Simulation summary

[HSE06 on r2SCAN geometries] amorphous InGaZnO4 (cooled at 270 K/ps), Zn atom (neighbours O at 1.90, 2.04 and 2.12 Å; H at 1.66 Å; nearest metal Ga at 2.79 Å; 1.66 Å from the defect) at an O vacancy holding one H (charge +1; as H on metal; the missing O was bonded to 1 In and 3 Zn; nearest metals Zn at 1.9 Å, Zn at 1.9 Å, Zn at 2.3 Å, In at 2.4 Å and Ga at 3.6 Å) (remark: such values missed their lab check; a learned potential made the glass; the sign means little, as η is near 1): nuclear quadrupole coupling constant C_Q of ⁶⁷Zn = -26.5 MHz, quadrupolar asymmetry parameter ηQ = 0.88
[r2SCAN] Si (Fd-3m), in tension along [211], other stresses relaxed: shortest interatomic distance d(Si–Si) at the highest stress for pairs that were neighbours before straining = 2.35 Å, maximum Si-Si distance at maximum stress among pairs that are neighbors at zero strain = 2.73 Å
[transition-state theory on rev-vdW-DF2//r2SCAN+rVV10] SiOCH, modeled as methylated amorphous SiO2 with 2.8 Si-CH3 and 1.4 OH per nm², bis(ethylcyclopentadienyl)ruthenium adsorbed on a full inhibitor layer of HCOOH (bound by HCOOH + OH* → CHO2* + H2O; 1.4 per nm²), less one molecule per cell,, A = 1.45 nm² per cell (remark: not checked against measurements; one patch of a glass that a learned potential made; the slab may have a lower form; with estimated vibrations): log10 of the molecular desorption rate constant in s⁻¹ at 150 °C = 12.6
[ωB97M-V/C-PCM//B3LYP-D4] HCl-induced splitting of Si(OSiH3)F2-OSiH3 (SiO2 model cluster) at its Si–O bond under aqueous conditions, 3 further explicit waters, etchant at 1 mol/L, its parts already together, a second alternative to the lowest path found, associative path (remark: this method missed its lab check): ΔG‡(25 °C, largest rise from reactants or any earlier minimum) = 99.1 kJ/mol
[a collision-limit estimate on ωB97M(2)//PBE0-D3(BJ)] the gas-phase reaction AsMe2(SMe) → AsMe2 + SMe (remark: not checked against measurements): upper-bound log10 k(p→∞) at 200 °C, with k in s⁻¹ = -10.5, upper-bound log10 k(p→∞) at 300 °C, with k in s⁻¹ = -5.6, upper-bound log10 k(p→∞) at 400 °C, with k in s⁻¹ = -2.1
[rev-vdW-DF2] AlF2I on Al/Ni-terminated NiAl(110) (remark: a bond is so stretched that an adsorbate may be little more than its pieces): ΔZPVE on adsorption = 0.01 eV, q_ads (Bader) = -0.18 e, work-function difference between the surface with and without the adsorbate, one adsorbate per 0.94 nm² = 0.25 eV, ω_max of the adsorbate (harmonic) = 819 cm⁻¹
[PBEsol] β-Ga2O3, B_i center, lowest-energy structure on the migration pathway (remark: a rival form or path lies close; not checked against measurements): lowest eigenvalue of the elastic dipole tensor in charge state +3, with the Fermi level at the VBM (positive for lattice expansion) = 3.2 eV, intermediate principal component of the defect elastic dipole in charge state +3, Fermi energy at the valence-band maximum, positive for a defect that expands the host = 11.5 eV, maximum principal elastic dipole, charge +3, EF − E_VBM = 0 (positive for expansion) = 13.4 eV
[ωB97M-V//ωB97X-D3(BJ)] the gas-phase dissociative ionization e⁻ + Al(OEt)3 → Al(OEt)2⁺ (rearranged) + OEt + 2 e⁻ (remark: not checked against measurements; a structure keeps a stray imaginary mode): 0 K thermochemical threshold energy = 11.44 eV
[HSE06 on r2SCAN geometries] amorphous indium gallium zinc oxide with an atomic ratio of In:Ga:Zn = 3:1:2, O atom (bonded to 1 Ga and 2 Zn; 3.28 Å from the defect) at an O vacancy (charge +2; the missing O was bonded to 1 In and 2 Zn; nearest metals Zn at 2.2 Å, In at 2.6 Å, Zn at 2.9 Å, Zn at 3.2 Å and In at 3.2 Å) (remark: such values missed their lab check; a learned potential made the glass): NQCC C_Q for ¹⁷O = -5.05 MHz
[HSE06] Zr3Cu2Zn (Fd-3m), r2SCAN structure: G/A (ballistic) across (001) = 0.413 ×10¹⁵ S/m², G/A (ballistic) across (110) = 0.412 ×10¹⁵ S/m², G/A (ballistic) across (111) = 0.414 ×10¹⁵ S/m²
[r2SCAN+rVV10//rev-vdW-DF2] reaction 3 Ni(CH2CHCH2)2(g) + SiH4(g) → Ni3Si(s) + 5 CH3CHCH2(g) + CH2CCH2(g) (remark: this method missed its lab check, putting depositions too far uphill): reaction energy (electronic) = -5.13 eV, Gibbs free energy change at 200 °C for gaseous reactants and products each at 1 bar = -6.71 eV, Gibbs free energy change at 300 °C for gaseous reactants and products each at 1 bar = -7.09 eV, Gibbs free energy change at 400 °C for gaseous reactants and products each at 1 bar = -7.47 eV
[rev-vdW-DF2] N2O adsorbate on Ni(111): minimum bond length from adsorbed-species nitrogen to surface nickel = 1.83 Å, minimum bond length from adsorbed-species oxygen to surface nickel = 1.93 Å, r(N–N) within the adsorbate = 1.32 Å, adsorbate N–O bond length = 1.34 Å